Relaxed structures from a DFT study of Zn on Al's site near the interface of amorphous Al2O3 on amorphous In3GaZn2O8

They can include metastable forms and reference structures, such as a clean host or a free molecule. Learned potentials proposed many of the starting structures, and made any amorphous part.

A periodic cell (Al51Ga10In30O158Zn21, charge -1), relaxed in r2SCAN:
270
Lattice="11 0 0 0 11 0 0 0 26.1985" pbc="T T T"
O 0.234 10.002 0.23
O 7.51 9.42 0.276
In 8.158 3.505 0.437
O 5.503 7.107 0.604
In 2.523 3.664 0.678
Zn 6.893 0.21 0.765
Zn 3.654 0.299 0.843
Ga 5.685 5.237 1.045
O 9.137 5.173 1.02
In 3.432 7.421 1.11
In 9.386 9.098 1.072
O 5.984 3.202 1.163
O 1.296 7.715 1.171
O 3.817 5.175 1.424
In 0.023 6.036 1.382
Zn 0.037 2.334 1.591
O 9.165 2.208 1.696
O 3.287 9.599 1.794
Zn 1.343 9.746 1.908
O 3.327 1.972 2.032
O 1.014 3.887 2.28
O 5.853 0.105 2.448
O 9.429 7.474 2.413
O 0.85 0.742 2.588
O 8.846 10.476 2.615
Zn 8.427 5.716 2.743
In 5.353 2.124 2.801
O 6.489 5.615 2.771
O 3.932 7.201 3.187
Zn 4.12 5.149 3.421
Ga 10.323 0.042 3.537
Ga 2.328 1.472 3.517
Zn 8.884 2.691 3.522
O 0.546 6.463 3.61
O 0.255 9.397 3.645
In 4.255 9.387 3.623
O 7.17 1.957 3.961
O 9.421 4.475 4.02
Ga 10.198 7.715 4.117
In 7.253 10.676 4.14
O 6.14 8.898 4.246
O 4.717 3.506 4.251
In 0.633 4.387 4.303
Zn 2.285 7.068 4.278
O 3.45 0.252 4.369
O 10.048 1.474 4.62
In 6.398 6.857 4.585
O 2.635 5.242 4.825
O 1.765 2.534 4.917
O 8.536 7.104 5.019
O 2.936 8.619 5.267
Zn 1.2 9.463 5.372
O 8.833 10.143 5.592
In 6.322 2.848 5.652
O 6.85 4.968 5.705
O 10.847 8.073 5.912
O 6.336 0.469 5.992
Zn 4.302 0.469 6.072
In 8.958 4.982 6.06
In 3.153 3.84 6.171
O 0.1 4.81 6.309
O 5.186 6.918 6.316
In 9.163 1.026 6.48
Zn 1.187 1.55 6.544
O 4.519 2.34 6.641
O 8.148 2.933 6.767
In 8.873 8.387 6.847
O 1.223 10.618 6.871
Zn 0.392 6.538 7.06
In 3.882 8.216 7.157
Zn 5.873 5.451 7.343
O 10.633 1.895 7.573
O 4.301 10.266 7.636
O 2.122 2.832 7.743
O 9.366 6.412 7.666
O 1.781 7.724 7.903
O 7.182 8.729 8.026
In 6.431 10.741 8.007
O 4.179 4.704 8.097
Ga 0.939 9.443 8.222
O 8.353 0.537 8.389
In 3.996 2.549 8.718
O 10.182 9.152 8.805
O 5.95 1.704 8.921
In 7.79 2.757 8.865
O 6.842 4.803 8.945
In 0.395 3.015 9.102
Zn 8.648 5.586 9.262
O 4.373 8.015 9.278
O 9.463 3.84 9.711
Zn 2.285 7.489 9.842
O 1.81 9.648 9.853
In 3.946 10.107 9.87
O 3.251 1.079 10.013
In 6.571 8.171 9.955
In 4.836 5.2 10.069
In 9.296 0.063 10.153
O 6.065 10.217 10.206
Ga 10.166 8.042 10.347
O 10.855 1.359 10.427
O 1.844 3.728 10.41
O 8.514 7.189 10.423
O 0.535 6.896 10.646
Zn 1.493 0.434 10.68
O 4.643 3.244 10.734
Zn 5.971 1.617 10.918
O 7.971 1.656 10.88
O 3.212 6.298 11.081
O 6.026 6.487 11.185
O 9.861 9.513 11.517
Ga 3.016 2.739 11.581
In 9.267 2.929 11.852
In 1.442 5.298 11.864
O 3.73 9.545 12.01
Zn 7.894 6.365 12.149
O 2.113 1.282 12.341
In 4.491 7.488 12.306
O 10.849 4.014 12.453
O 7.987 4.518 12.61
O 5.3 1.251 12.684
O 6.256 8.6 12.654
Zn 5.511 10.367 12.774
O 2.91 4.069 12.866
O 10.027 1.403 13.308
Ga 9.929 8.967 13.293
O 8.708 7.568 13.49
Ga 0.845 1.449 13.621
In 2.457 9.5 13.65
O 0.631 8.393 13.724
O 0.92 5.673 14.036
O 3.398 7.554 14.004
Ga 5.893 2.067 14.197
O 5.689 3.913 14.23
Al 10.966 4.232 14.181
Al 7.532 4.217 14.287
Zn 3.852 4.49 14.385
O 7.705 2.417 14.469
In 7.148 8.549 14.555
O 1.306 10.964 14.603
O 0.949 2.892 14.748
O 6.346 10.491 14.659
O 9.405 9.929 14.806
Al 0.758 7.111 14.947
O 9.455 4.496 15.076
In 9.155 1.087 15.216
O 7.282 5.715 15.349
O 3.07 9.419 15.709
Al 3.642 7.675 15.85
O 5.247 1.61 15.928
O 4.053 5.803 15.895
O 10.212 7.273 15.856
O 5.623 7.722 15.909
Al 8.965 5.999 15.962
O 1.927 6.927 16.221
Al 6.143 0.103 16.281
O 3.016 3.56 16.285
Al 9.772 8.983 16.305
Al 1.829 10.546 16.301
Al 5.771 5.895 16.385
Al 1.241 2.667 16.514
O 8.081 8.481 16.596
O 10.4 2.079 16.685
Al 2.376 5.23 16.686
O 7.836 0.4 16.784
O 2.068 1.173 16.898
Al 4.534 2.896 16.973
O 0.647 4.352 17.012
O 0.272 9.754 16.952
O 5.726 4.223 17.221
Al 9.778 3.613 17.355
Al 6.522 8.345 17.444
O 5.472 9.898 17.373
O 8.872 5.197 17.545
O 8.04 2.905 17.765
O 3.862 7.798 17.85
O 6.617 6.478 17.947
Al 7.259 4.466 18.099
O 2.578 10.273 18.204
Al 7.933 1.258 18.327
O 2.539 5.36 18.438
Al 4.085 9.449 18.367
O 4.203 2.074 18.471
Al 0.818 9.687 18.708
Al 2.505 1.153 18.755
O 1.442 2.648 18.818
Al 2.692 7.026 18.929
Al 1.086 4.441 19.067
O 1.298 8.046 19.139
O 6.48 0.685 19.155
O 10.186 3.53 19.151
O 6.853 8.677 19.184
O 10.134 9.157 19.308
O 9.32 0.938 19.376
O 10.99 5.816 19.375
O 0.801 0.293 19.54
Al 10.891 1.897 19.548
Al 7.206 6.979 19.626
O 7.458 4.679 19.863
Al 9.413 5.07 19.918
Al 10.639 7.487 19.89
Al 5.06 1.526 19.962
O 8.885 6.836 20.006
O 4.523 9.413 20.144
Al 6.365 10.045 20.313
Al 9.478 10.427 20.304
O 3.375 0.88 20.39
O 3.393 6.894 20.533
O 5.95 6.529 20.771
O 1.742 4.472 20.889
O 5.696 2.855 21.135
O 7.96 10.267 21.094
Al 6.176 4.804 21.23
O 0.396 1.981 21.286
Al 4.795 7.844 21.29
O 5.595 0.396 21.369
O 9.825 4.669 21.593
Al 2.897 5.619 21.63
O 0.111 7.465 21.603
O 1.993 9.892 21.555
Al 3.718 10.519 21.584
Al 0.928 0.309 21.695
O 10.375 10.478 21.788
O 6.167 8.815 21.946
O 4.416 4.776 21.951
Al 1.335 3.2 22.054
Al 6.585 1.534 22.41
Al 1.633 8.244 22.398
Al 4.432 3.142 22.534
Al 0.09 5.802 22.506
O 3.586 8.379 22.568
O 8.18 2.301 22.716
O 2.832 2.557 22.67
Al 7.534 9.585 22.674
O 7.154 4.899 22.783
O 1.856 6.395 22.819
Al 8.821 4.187 22.982
O 0.608 4.1 23.34
O 3.986 10.989 23.302
O 0.923 0.489 23.52
O 8.936 8.912 23.511
Al 10.4 10.069 23.494
O 6.952 0.052 23.568
O 5.561 2.396 23.651
O 9.728 5.896 23.703
O 0.668 8.823 23.879
O 4.931 6.473 23.962
Al 6.435 5.74 24.201
Al 4.056 7.918 24.196
Zn 2.912 1.371 24.26
Al 8.621 1.629 24.331
Al 9.173 7.367 24.424
Al 5.331 10.747 24.362
O 9.335 3.397 24.619
O 9.756 0.33 24.662
O 7.478 7.062 24.846
O 5.32 9.052 24.84
Al 0.081 3.826 24.977
Al 0.588 0.565 25.327
O 2.744 7.989 25.347
O 3.788 2.976 25.42
Al 5.553 2.592 25.537
O 6.41 4.556 25.515
O 7.409 1.823 25.621
Al 0.96 8.387 25.629
O 2.283 0.385 25.769
O 0.491 2.309 25.846
O 10.213 7.677 25.809
Al 6.485 8.167 25.835
O 5.212 0.698 25.859
O 0.956 4.947 26.006

A periodic cell (Al51Ga10In30O158Zn21, net moment 1 μB), relaxed in HSE06:
270
Lattice="11 0 0 0 11 0 0 0 26.1985" pbc="T T T"
O 7.528 9.398 0.243
O 0.224 10.005 0.242
In 8.184 3.471 0.443
O 5.495 7.109 0.599
In 2.553 3.669 0.72
Zn 6.891 0.173 0.766
Zn 3.632 0.275 0.808
O 9.167 5.136 1.018
Ga 5.706 5.241 1.051
In 3.428 7.411 1.102
O 1.279 7.685 1.145
In 9.37 9.048 1.091
O 6.025 3.169 1.157
O 3.846 5.161 1.426
In 0.049 5.981 1.402
Zn 0.057 2.312 1.607
O 9.187 2.194 1.703
O 3.268 9.591 1.782
Zn 1.325 9.69 1.947
O 3.316 1.927 2.012
O 1.03 3.872 2.287
O 5.866 0.088 2.437
O 9.459 7.431 2.396
O 0.854 0.715 2.605
O 8.847 10.431 2.618
Zn 8.444 5.676 2.745
In 5.365 2.089 2.778
O 6.503 5.631 2.762
O 3.898 7.193 3.16
Zn 4.133 5.125 3.433
Ga 10.316 0.011 3.544
Ga 2.342 1.441 3.528
Zn 8.885 2.643 3.539
O 0.554 6.425 3.599
In 4.235 9.356 3.618
O 0.248 9.369 3.652
O 7.165 1.916 3.965
O 9.428 4.436 4.024
Ga 10.207 7.676 4.111
O 4.742 3.461 4.204
O 6.124 8.884 4.218
In 7.245 10.654 4.158
In 0.64 4.361 4.312
Zn 2.293 7.024 4.295
O 3.472 0.225 4.364
O 10.037 1.425 4.635
In 6.425 6.858 4.596
O 2.653 5.196 4.834
O 1.768 2.51 4.917
O 8.541 7.091 4.995
O 2.923 8.596 5.261
Zn 1.188 9.431 5.398
In 6.311 2.839 5.629
O 8.816 10.133 5.611
O 6.857 4.953 5.693
O 10.835 8.04 5.898
O 6.351 0.457 6.013
Zn 4.329 0.456 6.072
In 8.958 4.939 6.057
In 3.114 3.821 6.218
O 0.098 4.808 6.286
O 5.176 6.898 6.286
In 9.144 1.008 6.503
Zn 1.16 1.54 6.56
O 4.515 2.344 6.63
O 8.111 2.911 6.771
In 8.881 8.365 6.837
O 1.169 10.605 6.881
Zn 0.369 6.525 7.071
In 3.881 8.193 7.14
Zn 5.86 5.426 7.324
O 10.593 1.975 7.53
O 9.339 6.374 7.645
O 4.325 10.226 7.619
O 2.116 2.799 7.776
O 1.772 7.712 7.892
O 7.185 8.713 7.982
In 6.445 10.725 8.02
O 4.163 4.679 8.088
Ga 0.924 9.424 8.234
O 8.356 0.535 8.431
In 4.003 2.511 8.713
O 10.176 9.103 8.791
O 5.955 1.693 8.948
In 7.776 2.757 8.867
O 6.814 4.797 8.943
In 0.358 2.984 9.122
O 4.379 7.968 9.231
Zn 8.625 5.572 9.26
O 9.431 3.823 9.742
Zn 2.23 7.491 9.842
O 1.824 9.614 9.844
In 3.959 10.058 9.842
In 6.545 8.111 9.868
O 3.289 1.016 9.967
In 4.775 5.221 10.046
In 9.261 0.101 10.222
O 6.066 10.135 10.191
Ga 10.116 8.05 10.349
O 10.889 1.294 10.373
O 1.753 3.775 10.426
O 8.477 7.176 10.422
Zn 1.548 0.428 10.664
O 4.571 3.266 10.719
O 0.484 6.913 10.675
Zn 5.934 1.669 10.935
O 7.959 1.694 10.922
O 3.171 6.316 11.073
O 5.975 6.496 11.162
O 9.813 9.515 11.525
Ga 2.947 2.84 11.586
In 9.202 2.993 11.912
In 1.368 5.343 11.884
O 3.707 9.533 12.01
Zn 7.832 6.429 12.179
O 2.104 1.356 12.31
In 4.454 7.482 12.301
O 10.796 4.043 12.513
O 5.331 1.226 12.691
O 7.968 4.582 12.7
O 6.2 8.555 12.735
Zn 5.502 10.34 12.75
O 2.872 4.157 12.863
O 10.032 1.444 13.325
Ga 9.914 8.982 13.307
O 8.679 7.608 13.525
Ga 0.853 1.479 13.611
In 2.454 9.478 13.66
O 0.613 8.415 13.758
O 3.386 7.557 14.016
O 0.876 5.705 14.053
Ga 5.902 2.006 14.219
Al 10.966 4.245 14.238
O 5.636 3.86 14.259
Al 7.42 4.213 14.319
Zn 3.814 4.466 14.411
O 7.703 2.437 14.481
In 7.128 8.585 14.584
O 1.348 10.99 14.574
O 6.358 10.533 14.676
O 0.974 2.907 14.759
O 9.413 9.969 14.814
Al 0.743 7.13 14.978
In 9.168 1.118 15.225
O 9.536 4.465 15.28
O 7.287 5.678 15.405
O 3.061 9.422 15.721
O 4.054 5.816 15.912
O 10.198 7.297 15.885
Al 3.634 7.678 15.854
O 5.626 7.727 15.929
O 5.265 1.613 15.961
Al 8.961 6.018 16.021
O 1.923 6.93 16.238
Al 6.167 0.114 16.308
O 3.038 3.572 16.291
Al 9.761 9.012 16.299
Al 1.829 10.568 16.276
Al 5.76 5.914 16.422
Al 1.251 2.677 16.524
O 8.072 8.512 16.601
O 10.42 2.09 16.698
Al 2.396 5.242 16.704
O 7.856 0.429 16.794
O 2.086 1.185 16.889
O 0.272 9.781 16.94
Al 4.557 2.914 16.975
O 0.691 4.366 17.032
Al 9.789 3.671 17.27
O 5.726 4.246 17.256
O 5.479 9.911 17.389
Al 6.52 8.358 17.457
O 8.885 5.255 17.627
O 8.056 2.948 17.744
O 3.855 7.816 17.853
O 6.617 6.503 17.966
Al 7.269 4.494 18.112
O 2.574 10.306 18.217
Al 7.949 1.307 18.32
Al 4.075 9.465 18.356
O 4.215 2.087 18.471
O 2.552 5.372 18.452
Al 2.547 1.184 18.722
Al 0.815 9.695 18.678
O 1.451 2.641 18.811
Al 2.681 7.042 18.921
Al 1.081 4.453 19.045
O 10.211 3.566 19.111
O 1.301 8.076 19.149
O 6.5 0.722 19.157
O 6.861 8.695 19.191
O 10.138 9.18 19.306
O 9.329 0.972 19.377
O 0.019 5.848 19.394
Al 10.887 1.939 19.516
O 0.782 0.283 19.566
Al 7.22 6.998 19.635
O 7.456 4.708 19.872
Al 9.426 5.1 19.874
Al 10.646 7.513 19.902
Al 5.072 1.55 19.958
O 8.899 6.863 20.014
O 4.52 9.447 20.134
Al 6.372 10.068 20.294
Al 9.482 10.455 20.291
O 3.363 0.915 20.392
O 3.39 6.92 20.523
O 5.963 6.565 20.784
O 1.755 4.474 20.877
O 5.707 2.868 21.135
O 7.972 10.282 21.092
Al 6.193 4.843 21.231
O 0.419 1.987 21.27
Al 4.786 7.87 21.267
O 5.594 0.416 21.358
Al 0.968 0.292 21.466
O 9.832 4.685 21.564
Al 2.903 5.63 21.605
O 0.114 7.508 21.62
O 2.042 9.912 21.588
Al 3.762 10.568 21.578
O 10.416 10.504 21.776
O 4.434 4.804 21.927
O 6.139 8.855 21.927
Al 1.359 3.209 22.04
Al 6.586 1.553 22.411
Al 1.667 8.242 22.397
Al 4.461 3.175 22.507
Al 0.092 5.802 22.476
O 3.59 8.349 22.579
O 8.184 2.309 22.698
O 2.862 2.606 22.685
Al 7.505 9.595 22.651
O 7.162 4.903 22.789
O 1.849 6.39 22.795
Al 8.843 4.211 22.967
O 4 0.023 23.297
O 0.606 4.087 23.328
Al 10.34 9.947 23.422
O 1.004 0.591 23.476
O 8.897 8.871 23.469
O 6.956 0.056 23.555
O 5.564 2.42 23.653
O 9.729 5.889 23.678
O 0.702 8.889 23.873
O 4.925 6.444 24.005
Al 6.43 5.715 24.213
Al 4.058 7.893 24.203
Zn 3.037 1.484 24.308
Al 8.658 1.647 24.291
Al 5.34 10.739 24.349
Al 9.149 7.335 24.417
O 9.872 0.351 24.495
O 9.363 3.386 24.6
O 7.47 7.04 24.849
O 5.323 9.044 24.822
Al 0.11 3.787 24.97
O 2.736 7.977 25.344
Al 0.589 0.516 25.368
Al 5.593 2.592 25.548
O 3.815 2.962 25.47
O 6.426 4.539 25.53
O 2.303 0.309 25.632
O 7.46 1.794 25.598
Al 0.955 8.388 25.629
O 5.223 0.69 25.844
O 0.495 2.253 25.839
O 10.206 7.713 25.759
Al 6.478 8.154 25.823
O 0.977 4.889 26.018

A periodic cell (Al51Ga10In30O158Zn21, charge -1), relaxed in HSE06:
270
Lattice="11 0 0 0 11 0 0 0 26.1985" pbc="T T T"
O 0.242 10.008 0.244
O 7.528 9.45 0.281
In 8.283 3.509 0.351
In 2.575 3.731 0.655
O 5.552 7.155 0.66
Zn 6.903 0.216 0.803
Zn 3.616 0.308 0.795
O 5.969 3.194 1.145
O 9.232 5.153 1.062
Ga 5.743 5.265 1.06
In 3.475 7.447 1.113
In 9.387 9.094 1.079
O 1.327 7.698 1.161
O 3.864 5.203 1.427
In 0.08 6.022 1.383
Zn 0.065 2.388 1.589
O 9.19 2.245 1.701
O 3.283 9.633 1.787
Zn 1.34 9.735 1.924
O 3.316 2.03 1.95
O 1.053 3.942 2.278
O 5.853 0.127 2.447
O 9.445 7.493 2.415
O 0.867 0.78 2.585
O 8.85 10.488 2.613
Zn 8.462 5.718 2.74
In 5.361 2.132 2.782
O 6.522 5.637 2.786
O 3.933 7.235 3.179
Zn 4.128 5.159 3.425
Ga 10.332 0.076 3.507
Ga 2.349 1.524 3.483
Zn 8.882 2.698 3.524
O 0.564 6.487 3.612
O 0.257 9.43 3.641
In 4.258 9.421 3.609
O 7.165 1.961 3.958
O 9.438 4.477 4.037
Ga 10.207 7.729 4.107
O 4.728 3.497 4.213
O 6.135 8.927 4.229
In 7.262 10.693 4.154
O 3.501 0.318 4.319
In 0.645 4.422 4.302
Zn 2.31 7.082 4.285
O 10.037 1.467 4.623
In 6.421 6.891 4.584
O 2.661 5.252 4.842
O 1.773 2.563 4.896
O 8.538 7.127 5.008
O 2.935 8.669 5.248
Zn 1.186 9.48 5.385
In 6.32 2.877 5.626
O 8.811 10.164 5.617
O 6.859 4.986 5.7
O 10.835 8.092 5.898
O 6.352 0.493 5.999
Zn 4.331 0.5 6.052
In 8.963 4.979 6.058
In 3.129 3.852 6.199
O 0.108 4.846 6.288
O 5.182 6.939 6.288
In 9.154 1.042 6.487
Zn 1.166 1.579 6.529
O 4.529 2.38 6.63
O 8.121 2.941 6.764
In 8.874 8.393 6.827
O 1.18 10.644 6.877
Zn 0.377 6.566 7.058
In 3.889 8.244 7.126
Zn 5.86 5.461 7.324
O 10.606 2.001 7.514
O 9.349 6.413 7.647
O 4.326 10.275 7.607
O 2.13 2.82 7.753
O 1.782 7.752 7.875
O 7.186 8.74 7.982
In 6.448 10.754 8.002
O 4.174 4.705 8.093
Ga 0.935 9.46 8.228
O 8.364 0.554 8.407
In 4.008 2.537 8.708
O 10.188 9.151 8.808
O 5.96 1.711 8.938
In 7.785 2.769 8.857
O 6.827 4.815 8.935
In 0.377 3.002 9.108
O 4.375 8.019 9.225
Zn 8.639 5.589 9.255
O 9.445 3.835 9.713
Zn 2.266 7.512 9.821
O 1.837 9.642 9.839
In 6.556 8.143 9.87
In 3.971 10.091 9.852
O 3.293 1.048 9.975
In 4.81 5.214 10.052
In 9.285 0.089 10.184
O 6.078 10.168 10.179
O 10.895 1.308 10.351
O 1.803 3.773 10.395
O 8.496 7.198 10.412
Ga 10.141 8.063 10.351
O 0.514 6.923 10.643
Zn 1.548 0.442 10.665
O 4.602 3.265 10.722
Zn 5.958 1.647 10.931
O 7.977 1.678 10.89
O 3.197 6.325 11.057
O 5.992 6.521 11.139
O 9.831 9.524 11.529
Ga 2.971 2.828 11.577
In 9.216 2.978 11.878
In 1.405 5.343 11.85
O 3.72 9.543 12.018
Zn 7.849 6.424 12.159
O 2.108 1.357 12.309
In 4.471 7.492 12.296
O 10.842 4.008 12.429
O 7.94 4.555 12.599
O 5.352 1.229 12.697
O 6.213 8.555 12.736
Zn 5.511 10.342 12.811
O 2.896 4.151 12.852
O 10.033 1.424 13.309
Ga 9.912 8.986 13.313
O 8.683 7.605 13.51
Ga 0.852 1.464 13.607
O 0.617 8.408 13.743
In 2.46 9.461 13.665
O 0.868 5.701 13.997
O 3.402 7.538 14.011
Ga 5.911 2.052 14.213
O 5.682 3.895 14.244
Al 10.955 4.239 14.153
Al 7.525 4.231 14.283
Zn 3.849 4.484 14.392
O 7.716 2.431 14.454
In 7.12 8.531 14.608
O 1.361 10.981 14.571
O 0.944 2.909 14.737
O 6.359 10.481 14.692
O 9.426 9.954 14.832
O 9.433 4.522 15
Al 0.738 7.111 14.951
In 9.15 1.102 15.212
O 7.274 5.72 15.351
O 3.059 9.395 15.72
O 5.26 1.594 15.934
O 4.052 5.791 15.918
Al 8.969 5.98 15.94
O 10.195 7.277 15.861
Al 3.635 7.649 15.863
O 5.618 7.701 15.95
O 1.915 6.892 16.209
Al 6.158 0.088 16.313
O 3.019 3.552 16.273
Al 9.766 8.986 16.32
Al 1.832 10.548 16.282
Al 5.771 5.88 16.4
Al 1.222 2.666 16.502
O 8.072 8.507 16.625
O 10.384 2.096 16.672
Al 2.373 5.211 16.703
O 7.844 0.432 16.788
O 2.051 1.172 16.888
O 0.291 9.748 16.939
Al 4.549 2.898 16.954
O 0.65 4.335 17.031
O 5.748 4.207 17.217
Al 9.783 3.596 17.419
O 5.489 9.868 17.395
O 8.89 5.176 17.513
Al 6.53 8.302 17.496
O 8.047 2.913 17.844
O 3.844 7.784 17.866
O 6.624 6.441 17.96
Al 7.271 4.488 18.115
O 2.591 10.289 18.206
Al 7.929 1.255 18.348
O 4.206 2.08 18.447
O 2.534 5.336 18.449
Al 4.085 9.434 18.363
Al 2.543 1.167 18.727
Al 0.835 9.665 18.687
O 1.429 2.609 18.821
Al 2.698 6.995 18.953
O 6.467 0.647 19.131
Al 1.092 4.409 19.096
O 10.206 3.522 19.196
O 1.323 8.039 19.156
O 6.797 8.583 19.246
O 10.148 9.129 19.256
O 9.337 0.916 19.366
O 0.01 5.796 19.413
O 0.796 0.238 19.587
Al 10.901 1.875 19.571
Al 7.203 6.855 19.694
O 7.493 4.809 19.86
Al 10.658 7.479 19.901
Al 5.085 1.601 19.951
Al 9.418 5.087 19.96
O 8.914 6.862 20.032
O 4.516 9.419 20.154
Al 6.366 10.049 20.298
Al 9.485 10.384 20.262
O 3.385 0.919 20.371
O 3.424 6.819 20.539
O 5.898 2.925 20.941
O 1.793 4.391 20.892
O 5.925 6.46 20.876
O 7.969 10.232 21.053
O 0.429 1.931 21.302
Al 6.108 4.715 21.34
Al 4.803 7.824 21.303
O 5.618 0.462 21.36
Al 3.778 10.561 21.496
Al 0.924 0.224 21.58
O 9.81 4.66 21.623
O 0.157 7.452 21.603
O 2.073 9.87 21.588
Al 2.925 5.548 21.651
O 10.385 10.4 21.743
O 6.145 8.85 21.967
Al 1.354 3.156 22.081
O 4.367 4.66 22.216
Al 6.472 1.792 22.277
Al 1.681 8.179 22.415
Al 0.088 5.784 22.515
O 3.594 8.225 22.6
Al 7.556 9.596 22.644
O 8.141 2.305 22.725
O 7.167 4.884 22.838
O 1.855 6.319 22.817
O 2.764 2.539 22.9
Al 8.819 4.133 23.007
O 4.08 10.855 23.234
O 0.584 4.081 23.324
O 0.858 0.384 23.491
Al 4.111 3.44 23.503
O 8.957 8.91 23.473
Al 10.439 10.03 23.46
O 7.047 0.073 23.609
O 5.572 2.442 23.683
O 9.768 5.93 23.718
O 0.693 8.773 23.88
Zn 2.706 0.914 23.974
Al 8.402 1.362 24.239
O 4.984 6.439 24.154
Al 4.106 7.903 24.234
Al 6.531 5.765 24.259
Al 5.399 10.772 24.345
Al 9.22 7.398 24.416
O 9.732 0.281 24.634
O 9.326 3.443 24.63
O 7.53 7.118 24.861
O 5.353 9.08 24.852
Al 0.067 3.818 24.959
Al 0.502 0.572 25.347
O 3.98 3.385 25.3
O 2.781 8.024 25.369
Al 5.654 2.581 25.588
O 6.587 4.618 25.602
Al 0.977 8.387 25.637
O 2.238 0.46 25.732
O 7.417 1.789 25.658
O 5.167 0.751 25.822
O 0.439 2.306 25.84
O 10.229 7.709 25.82
Al 6.51 8.189 25.846
O 1.006 4.912 25.982
